DFT results

When As<sub>Al</sub> in α-aluminium oxide is calculated with r2SCAN with HSE06 band edges, the number of unpaired electrons per defect of charge +2 is 0.00, the number of unpaired electrons per defect of charge 0 is 0.00, the number of unpaired electrons per defect of charge -1 is 1, the number of unpaired electrons per defect of charge -2 is 0.00 and the number of unpaired electrons per defect of charge -4 is 0.00.

When the (0001) surface of MgZn2N2 (P-3m1) (ending in Zn over N) is calculated with r2SCAN, the displacement of surface zinc atoms away from the middle of the slab is -0.06 Å.

When the Co<sub>4</sub>Si (1 0 1) surface (#87) (terminated by a half layer of Si, with Co beneath) is calculated with r2SCAN, the mean in-plane tensile surface stress is 1.7 N/m.

We ran r2SCAN+rVV10 with HSE06 band edges on Hf on Dy's site in Na3DyCl6 (P21/c) (in the growth that favours it most) (remark: further charges may be stable) and found that its formation energy in the +1 charge state with the Fermi level at the valence band maximum is -4.00 eV, its formation energy in the 0 charge state with the Fermi level at the valence band maximum is 0.89 eV, its formation energy in the -1 charge state with the Fermi level at the valence band maximum is 6.95 eV and its formation energy in the -2 charge state with the Fermi level at the valence band maximum is 14.21 eV.

We ran HSE06 on the (101) surface of tetragonal BiAl2S4 (#126) (top layer a half-occupied layer of S, then a half-occupied layer of Al, a half-occupied layer of S, S, Al, S and Bi, from the bulk band edges) and found that its ionisation energy is 7.14 eV.

We ran r2SCAN with HSE06 band edges on Tm<sub>Te</sub> in Zn<sub>2</sub>MoO<sub>4</sub>(TeO<sub>3</sub>) (#4) (remark: 4f levels left out) and found that its (3+/2+) charge transition level above the VBM is 0.63 eV, its (3+/2+) charge transition level below the CBM is 4.17 eV, its (2+/1+) charge transition level above the VBM is 1.31 eV, its (2+/1+) charge transition level below the CBM is 3.49 eV, its acceptor ionization energy (0/1−) is 2.17 eV and its (0/1−) charge transition level below the CBM is 2.63 eV.

We ran r2SCAN on the Ca<sub>4</sub>YIn<sub>5</sub> (1 1 0) surface (#123) (Ca<sub>4</sub>YIn<sub>5</sub>-terminated, with Ca<sub>4</sub>YIn<sub>5</sub> beneath) and found that its displacement of surface calcium atoms away from the middle of the slab is 0.17 Å, its displacement of surface yttrium atoms away from the middle of the slab is -0.24 Å and its displacement of surface indium atoms away from the middle of the slab is -0.04 Å.

We ran r2SCAN with HSE06 band edges on Vac<sub>La</sub> in La<sub>2</sub>Ti<sub>2</sub>SiO<sub>9</sub> (#12) (site 4i at 0.11 0 0.69, in the growth that favours it most) and found that its midgap formation energy is 3.39 eV.

When the rhombohedral perovskite LaCuO<sub>3</sub> (10-14) surface (O-terminated, with LaCuO beneath) is calculated with r2SCAN, the site-projected magnetic moment of the outermost Cu atoms is 0.21 μB.

We ran r2SCAN on the B11 TiAu (1 0 0) surface (#129) (TiAu-terminated, with TiAu beneath) and found that its E<sub>surf</sub> is 2.01 J/m².

We ran HSE06 on vanadium incorporated on the Sn sublattice in LiNbO3-type magnesium metastannate and found that its (1+/0) charge transition level above the VBM is 2.30 eV, its donor ionization energy (1+/0) is 1.85 eV, its acceptor ionization energy (0/1−) is 3.27 eV and its (0/1−) charge transition level below the CBM is 0.87 eV.

We ran r2SCAN+rVV10 with HSE06 band edges on H<sub>i</sub> in ordered Mg<sub>0.5</sub>Zn<sub>0.5</sub>Te (#115) (in the growth that favours it most) and found that its formation energy in the +1 charge state with the Fermi level at the valence band maximum is 0.89 eV and its formation energy in the -1 charge state with the Fermi level at the valence band maximum is 3.16 eV.

When Cl<sub>O</sub> in Y<sub>2</sub>MoO<sub>3</sub>(SeO<sub>3</sub>)<sub>3</sub> (#2) (site 2i at 0.21 0.17 0.95, in the growth that favours it most) is calculated with r2SCAN with HSE06 band edges, the midgap formation energy is 2.05 eV.

We ran r2SCAN on the CaMg<sub>4</sub>Au (1 0 0) surface (#51) (terminated by a half layer of Mg, with Mg and CaMgAu beneath) and found that its E<sub>surf</sub> is 0.86 J/m².

When Sr<sub>Y</sub> in Sr<sub>6</sub>Y<sub>2</sub>Al<sub>4</sub>O<sub>15</sub> (#5) (in the growth that favours it most) is calculated with r2SCAN with HSE06 band edges (remark: further charges may be stable), the midgap formation energy is 0.01 eV.

When the (100) surface of DyCuAs2 (P4/nmm) (ending in DyCuAs2 over DyCuAs2) is calculated with r2SCAN, the E<sub>vac</sub> − E<sub>F</sub> is 3.98 eV.

When the (001) surface of LaAg(SeO4)2 (P-1) (ending in O over O and O) is calculated with r2SCAN, the displacement of surface oxygen atoms away from the middle of the slab is -0.24 Å.

When the SrCa<sub>5</sub>O<sub>6</sub> (1 3 1) surface (#12) (SrCa<sub>5</sub>O<sub>6</sub>-terminated, with SrCa<sub>5</sub>O<sub>6</sub> beneath, from the bulk band edges) is calculated with HSE06, the ionisation energy is 4.87 eV.

We ran r2SCAN with HSE06 band edges on Vac<sub>Al</sub> in Ag<sub>2</sub>Al<sub>2</sub>TeS<sub>3</sub> (#5) and found that its 0–0 transition energy for hole capture starting from charge state -2 is 1.38 eV, its relaxation energy for hole capture in charge state -2 is 0.16 eV, its PL peak position for radiative hole capture by the -2 charge state is 1.23 eV and its emission linewidth at 300 K for hole capture by the -2 charge state is 0.21 eV.

When the (100) surface of cubic PrAu2In (#225) (top layer a half-occupied layer of Au, then PrIn) is calculated with r2SCAN, the mean in-plane tensile surface stress is 0.3 N/m.

We ran r2SCAN on a neutral Se vacancy in Ba7In2Se6F8 (C2/m) (site 4i at 0.24 0 0.85, Se-rich) and found that its formation energy is 1.91 eV.

When the Sr<sub>6</sub>GaN<sub>5</sub> (10-11) surface (#193) (terminated by a half layer of GaN, with Sr beneath) is calculated with r2SCAN, the displacement of surface gallium atoms away from the middle of the slab is -0.33 Å and the displacement of surface nitrogen atoms away from the middle of the slab is -0.22 Å.

When Vac<sub>P</sub> in TlSbP<sub>2</sub>Se<sub>6</sub> (#4) (site 2a at 0.3 0.51 0.19, in the growth that favours it most) is calculated with r2SCAN+rVV10 with HSE06 band edges, the formation energy in the +1 charge state with the Fermi level at the valence band maximum is 0.15 eV, the formation energy in the -1 charge state with the Fermi level at the valence band maximum is 1.96 eV and the formation energy in the -3 charge state with the Fermi level at the valence band maximum is 4.77 eV.

When Vac<sub>Zn</sub> in SrZnPF (#129) is calculated with HSE06, the (2+/0) charge transition level above the VBM is 0.04 eV, the (2+/0) charge transition level below the CBM is 1.67 eV, the (0/2−) charge transition level above the VBM is 0.30 eV and the (0/2−) charge transition level below the CBM is 1.41 eV.